Simulation summary

Cd2ZnTe3 (I-4m2) by PET-MAD-S 1.6 (machine-learned potential) -> atomic volume 32.8 Å^3/atom
ZnSnN2 (R-3m) by PET-OMAD-S+D3(BJ) (machine-learned potential) -> atomic volume 10.9 Å^3/atom